Formula	Symmetry	Case	Theory	Remark	Result
aqueous Si-O scission with HF2⁻ as the etching species (SiF3-OSi(OH)3 cluster for SiO2)	-	extra explicit waters: 2, etchant: 1 M, mechanism: associative	PBE0-D3(BJ)/SMD//B3LYP-D4	this method missed its lab check	Gibbs energy barrier at 25 °C (largest rise from the reactants or any minimum reached first) 34.4 kJ/mol; log10 of the Eyring rate per bond in s⁻¹ (25 °C, 1 mol/L of etchant) 6.8
clean Mo(110)	-	C atom (bonded to 3 H and C; one of 6 alike) of intact adsorbed 2,2,6,6-tetramethyl-3,5-heptanedione (enol), surface coverage 0.65 nm⁻²	r²SCAN on r²SCAN+rVV10 geometries	-	Bader charge of C (ground state) 0.00 e; Bader charge of C (with the core hole, counting its charge) -1.08 e; adsorbate's gain of Bader electrons with the core hole (which overstates the charge transfer) 0.50; range of the initial-state C 1s shifts over the like atoms (highest less lowest) 0.38 eV
a single W adatom on graphene	-	unreacted with the surface	r²SCAN+rVV10	this method missed its lab check	binding energy against the free atom (positive if bound) 0.58 eV
single N adatom on the Hf(0001) surface	-	-	GGA-PBEsol	the same calculation in r2SCAN+rVV10 missed its lab check on barriers	hopping diffusion barrier in the easiest direction 0.972 eV
the reactant complex of the gas-phase oxygen transfer NbCp(CO)3 + N2O → NbOCp(CO)3 + N2	-	singlet	PW6B95-D3(BJ)//ωB97X-D3(BJ)	not checked against measurements	enthalpy at 298 K relative to the separated reactants -35.5 kJ/mol
β-Ga2O3	C2/m, no. 12	pair made of beryllium on the gallium site and sulfur on the oxygen site, charge +1, at a 4-fold site of Ga and a 3-fold site of O, C1 symmetry, local vibrational mode: the only one	PBEsol at r²SCAN's lattice	its lab check passed, but had no case like this; may lie within the host's longitudinal optical band	harmonic wavenumber 841 cm-1
ordered inverse spinel Zn2SnO4	P4122, no. 91	cerium on the tin site	r²SCAN	-	distance from the Ce atom to its nearest neighbour, O (charge 0) 2.15 Å; displacement of the Ce atom from the lattice site (charge 0) 0.13 Å
a Ge dangling bond (backed by two Si and one Ge) near the interface of SiO2 on relaxed Si0.75Ge0.25(001)	-	0.9 Å into the Si0.75Ge0.25 from interface 1, total charge 0, reaction: Ge• + HCl → Ge-Cl + H	HISS	one path at one site in one model; the released atom ends up bonded, not free; an end point may not be fully relaxed; the path dips below its start; not checked against measurements	energy of the initial state relative to the neutral dangling bond alone and HCl in the gas 1.04 eV
bare Al(111)	-	reaction OMe* → H2C=O* + H* (ligand's decomposition on a metal; following MeOH → OMe* + H), 1.10 nm² cell	rev-vdW-DF2//r²SCAN+rVV10	-	activation barrier 1.86 eV; reverse barrier 1.03 eV
cleavage of the Si-N bond in Si(OH)3-NHSiH3 (a Si3N4 model cluster) by aqueous F⁻	-	extra explicit waters: 2, etchant: 1 M, mechanism: associative	ωB97M-V/C-PCM//B3LYP-D4	this method missed its lab check	Gibbs energy of the reactant complex relative to the separated reactants (25 °C) -6.0 kJ/mol; Gibbs energy of the first transition state relative to the separated reactants (Si-F forms, 25 °C) 18.1 kJ/mol; Gibbs energy of the first intermediate relative to the separated reactants (adduct, 25 °C) 7.8 kJ/mol; Gibbs energy of the second transition state relative to the separated reactants (H transfer, 25 °C) 49.0 kJ/mol; Gibbs energy of the second intermediate relative to the separated reactants (adduct, 25 °C) 49.1 kJ/mol; Gibbs energy of the third intermediate relative to the separated reactants (adduct, 25 °C) 37.9 kJ/mol
elementary step COOH* → CO* + OH* over silicon-terminated ZrSi2(021) indexed with c < a < b	-	-	optB88-vdW//rev-vdW-DF2	the same calculation in rev-vdW-DF2 missed its lab check; the barrier may be too low, as DFT didn't follow the whole path	activation barrier from the adsorbed reactant 0.67 eV
unpassivated germanium (100) in the p(2×2) tilted-dimer structure	-	As atom (bonded to 3 H, and to Ge of the surface) of intact adsorbed AsH3, surface coverage 0.78 nm⁻²	HSE06 ΔSCF on r²SCAN+rVV10 geometries	not checked against measurements; at best metastable, as a reacted form is lower	core-level As 3d5/2 binding-energy shift (relative to As bonded to 3 H in gaseous AsH3) -0.67 eV
β-Si3N4(0001) with 6.0 NH2 and 6.0 NH per nm²	-	etch step (*N)2(*NH)ZrF + HF(g) + H2O(g) → (*N)2ZrF2···*NH2 + H2O(g) (HF adding across the Zr-N back bond (to *NH), with H2O as the proton's relay; Zr in place of the reacting Si atom; the site also has a dative bond to *NH), 1.50 nm² cell	HSE06-D3(BJ)//r²SCAN+rVV10 with a ωB97M-V cluster correction	r2SCAN+rVV10 missed its lab check on barriers; a proton is already shared or passed in the adsorbed state	activation barrier (from the start of the path) 0.51 eV
TiAl	P4/mmm, no. 123	L1_0 structure, uniaxial compression along [001], other stresses relaxed	r²SCAN	past the first instability in r2SCAN	lowest phonon frequency (over a small supercell's wavevectors without the translations, negative if imaginary, at 12% compressive strain) -2.01 THz
amorphous InGaZnO_x (In/Ga/Zn molar ratio 2/1/3)	-	O atom (bonded to 1 In and 3 Zn; 2.79 Å from the defect) at interstitial H (charge -1; as H on metal; nearest metals Zn at 1.7 Å, Zn at 1.7 Å, Zn at 2.6 Å, Zn at 2.7 Å and Zn at 3.0 Å)	r²SCAN	not checked against measurements; a learned potential made the glass; usually not the lowest form at this charge; includes a lasting rearrangement of the glass; without the cell's charged background, about 0.2 eV higher per unit of positive charge; with the core hole its sign may differ	initial-state O 1s binding-energy shift (relative to its element's mean in the defect-free film) -0.20 eV; initial-state O 1s binding-energy shift (relative to the same atom without the defect) -0.56 eV
amorphous phase of TiSi2O6	-	one Cl2 molecule, at one cell's bottleneck, in a ring of 4 Ti, 5 Si and 9 O atoms, centred 1.96 Å from the nearest atom of the undisturbed glass, closest contact Cl to O 2.65 Å, at the transition state	r²SCAN+rVV10	a learned potential made the glass; for the intact gas, which may also react with the glass	Bader charge of the molecule -0.02 e; bond length in the molecule 1.973 Å; largest displacement of an atom of the glass 0.71 Å; strain energy of the glass 0.93 eV